DFT results

MnSn2NbO8 [Cmmm] / r2SCAN+U / logarithmic derivative of the magnetic moment with respect to volume 0.22 / B 211 GPa
BaCo₂P₄ [I4/mmm, #139] / r²SCAN / logarithmic derivative of the magnetic moment with respect to volume 4.18 / B 109 GPa
CaMnP₂Rh [I4̄m2, #119] / r²SCAN / logarithmic derivative of the magnetic moment with respect to volume 0.81 / B 107 GPa
Ir₂TaV [P4/mmm, #123] / r²SCAN / logarithmic derivative of the magnetic moment with respect to volume 2.65 / B 290 GPa
Fe₂Ni₅ [C2/c, #15] / r²SCAN / logarithmic derivative of the magnetic moment with respect to volume 0.62 / B 197 GPa
Al₅AuV₆ [Immm, #71] / r²SCAN / logarithmic derivative of the magnetic moment with respect to volume 1.68 / B 125 GPa
Sc6FeP2 [Pmc21] / r²SCAN / logarithmic derivative of the magnetic moment with respect to volume 1.62 / B 82.5 GPa
CaIrPt [Imma, #74] / r²SCAN / logarithmic derivative of the magnetic moment with respect to volume 5.25 / B 165 GPa
Al₅FeZr [P4/mmm, #123] / r²SCAN / logarithmic derivative of the magnetic moment with respect to volume 3.99 / B 109 GPa
B₆Co₂₀V₃ [Fm3̄m, #225] / r²SCAN / logarithmic derivative of the magnetic moment with respect to volume 2.08 / B 238 GPa
Fe₄MgNb [F4̄3m, #216] / r²SCAN / logarithmic derivative of the magnetic moment with respect to volume 1.25 / B 142 GPa
V8Ga3 [C2/m] / r²SCAN / logarithmic derivative of the magnetic moment with respect to volume 7.64 / B 142 GPa
Ti2SbTe2 [R-3m] / r2SCAN+rVV10 / logarithmic derivative of the magnetic moment with respect to volume 1.51 / B 39.0 GPa
BaCoPZn [P4/nmm, #129] / r2SCAN+rVV10 / logarithmic derivative of the magnetic moment with respect to volume 2.44 / B 51.9 GPa
Ba3Ag [Cmcm] / r²SCAN / logarithmic derivative of the magnetic moment with respect to volume -0.13 / B 10.4 GPa
Ba₅In [C2/m, #12] / r²SCAN / logarithmic derivative of the magnetic moment with respect to volume 0.15 / B 9.7 GPa
Ta3Se4S2 [P3m1] / r2SCAN+rVV10 / logarithmic derivative of the magnetic moment with respect to volume 0.73 / B 34.2 GPa
Co₃Sr₂ [P3̄m1, #164] / r2SCAN+rVV10 / logarithmic derivative of the magnetic moment with respect to volume 0.44 / B 37.1 GPa
AlCo₆Ti [P4/mmm, #123] / r²SCAN / logarithmic derivative of the magnetic moment with respect to volume 0.84 / B 185 GPa
CuPtS₄ [C2/c, #15] / r2SCAN+rVV10 / logarithmic derivative of the magnetic moment with respect to volume -1.00 / B 8.1 GPa
Ti5NbGa4 [P4/mmm] / r²SCAN / logarithmic derivative of the magnetic moment with respect to volume 3.65 / B 122 GPa
CGa₂V₆ [I4/mmm, #139] / r²SCAN / logarithmic derivative of the magnetic moment with respect to volume 5.90 / B 183 GPa
Ca₄LaMg₅ [P4/mmm, #123] / r²SCAN / logarithmic derivative of the magnetic moment with respect to volume 1.25 / B 27.5 GPa
CuMnPd₂ [P4/mmm, #123] / r²SCAN / logarithmic derivative of the magnetic moment with respect to volume 0.16 / B 156 GPa